First-principles data

When the magnesium zinc oxide MgZn<sub>4</sub>O<sub>5</sub> [R-3m, rhombohedral] is calculated with rigid-ion Morse (force field), the bulk modulus B<sub>0</sub> is 186 GPa.